crystal & space group & method & result & experiment \\
\hline
monoclinic hafnium titanate & P2$_1$, no. 4 & r²SCAN & density ρ 7.59 g/cc; energy relative to competing phases 49 meV per atom; atomization energy per atom 7.25 eV/atom & HfTiO4 (Pbcn): density 7.21 g/cm³ \\
cubic RbKLiFeF$_6$ & F-43m, no. 216 & PBEsol, quasi-harmonic to first order & mean linear thermal expansivity at 300 K calculated with the PBEsol functional 43.5 ppm/K; PBEsol Grüneisen parameter γ at 300 K 2.12; thermal pressure coefficient αK_T at 300 K (PBEsol) 5.82 MPa/K & - \\